First-principles data

monoclinic β polymorph of Ga2O3 (C2/m) with O-site Se doping (site fraction 5.56%, dopant density 3.2×10²¹/cm³), periodic array of neutral dopants, site beside 3 Ga (1 of them tetrahedral), at the undoped r2SCAN lattice, no spin-orbit coupling by DFT (r2SCAN) (remark: not checked against measurements; the valence band edge is ill-defined) -> computed mean energy of the third-lowest impurity band in the gap (above the valence band edge) 0.99 eV, computed bottom of the third-lowest impurity band in the gap (above the valence band edge) 0.83 eV, computed top of the third-lowest impurity band in the gap (above the valence band edge) 1.24 eV, filling of the third-lowest impurity band in the gap 100 %, share on Se of the third-lowest impurity band in the gap 39 %, share on Se's neighbors of the third-lowest impurity band in the gap 9 %